With r2SCAN, we obtain for the (010) surface of Ga5PSb4 (Imm2) (10.6 Å film) an ionisation energy of 4.73 eV.

Calculations on Ag substituting for Pd (12-fold site) in SrPd3Si (C2/m) (1 in 18) with r2SCAN yield a near-Fermi-level density of states (DOS, window half-width ≈ 0.4 eV) of 0.395 states/eV per atom.

Calculations on a thin (100)-oriented layer of chromium diphosphide (thickness ≈ 7 Å) with r2SCAN yield a WF of 4.69 eV.

Calculations on a (11$\bar{2}$0)-oriented surface of rhombohedral Ga1 N1 Zr2 (R3m, rhombohedral) (4.8 Å thick film) with r2SCAN+SOC (remark: doubtful: it includes the strain energy of another functional's geometry) yield a surface energy σ of 1.79 J/m².

With PET-OMAD-S (machine-learned potential), we obtain for In5GaAl2N4P4 (Pm) a polycrystalline longitudinal sound velocity of 5.498 km s⁻¹, an aggregate shear-wave velocity V$_S$ of 2.888 km s⁻¹ and a Debye temperature from elastic constants of 365.2 K.

With revTPSS, we obtain for a 2D slab of triclinic CuC$_2$NH$_2$Br (P$\bar{1}$, triclinic) (2 ML) a calculated minimum direct band gap of 1.188 eV.

With LDA, we obtain for a S$_{\mathrm{C}}$ center in rhombohedral C1 Sn1 Y3 (R$\bar{3}$m, rhombohedral) (1 out of 7) (remark: doubtful: it includes the strain energy of another functional's geometry) a ΔE$_{sub}$ of -2.12 eV.

With r2SCAN, we obtain for monoclinic Ag2 Co1 Ir1 Te4 (P2/m, monoclinic) a near-Fermi-level density of states (DOS, window half-width ≈ 0.4 eV) of 0.213 states/eV per atom and an energy of mixing ΔE$_{mix}$ (reference states: AgIrTe$_2$ and AgCoTe$_2$, both in space group R$\bar{3}$m) of 9.879 meV atom⁻¹.

With r2SCAN, we obtain for Hf8Au2SiGeC4 (Imm2) a near-Fermi-level density of states (DOS, window half-width ≈ 0.4 eV) of 0.421 states/eV per atom and an energy of mixing ΔE$_{mix}$ (reference states: Hf$_4$AuGeC$_2$ and Hf$_4$AuSiC$_2$, both in space group P$\bar{6}$m2) of 0.564 meV atom⁻¹.

With r2SCAN, we obtain for a (11$\bar{2}$0)-oriented surface of rhombohedral Ag2 Co1 Cu1 (R3m, rhombohedral) (8.1 Å thick film) a WF of 4.11 eV.

With BLYP, we obtain for a (11$\bar{2}$0)-oriented surface of rhombohedral Al1 Ga1 La1 Pd1 (R3m, rhombohedral) (6.4 Å thick film) (remark: doubtful: it includes the strain energy of another functional's geometry) a surface energy σ of 0.83 J/m².

With PBEsol, we obtain for the (110) surface of V3Al (P4/mmm) (10.8 Å film) a calculated band-gap energy of 0.00 eV. As measured, bulk V3Al (A15, Pm-3n) has a band gap of 0 eV (a metal, no gap).

With r2SCAN+SOC, we obtain for tetragonal Au1 Pt1 Rh1 Ti1 (I$\bar{4}$m2, tetragonal) a near-Fermi-level density of states (DOS, window half-width ≈ 0.4 eV) of 0.565 states/eV per atom.

With HSE06, we obtain for a (010)-oriented surface of orthorhombic Ag2 Al1 F5 (Immm, orthorhombic) (14.0 Å thick film) a calculated minimum direct band gap of 3.246 eV.

With PBEsol+DMFT, we obtain for a Ga$_{\mathrm{Co}}^{×}$ center in rhombohedral Co3 Ga1 Mg2 (R$\bar{3}$m, rhombohedral) (supercell size: 24 atoms) a largest paramagnetic-state d-shell local moment at long times of 0.743 μB and a largest unscreened (instantaneous) d-shell local moment of 1.510 μB.

Calculations on a (110)-oriented surface of tetragonal ordered Mg$_{0.5}$Zn$_{0.5}$Pd (P4/mmm, tetragonal) (6.2 Å thick film) with r2SCAN (remark: doubtful) yield a near-Fermi-level density of states (DOS, window half-width ≈ 0.2 eV) of 0.379 states/eV per atom.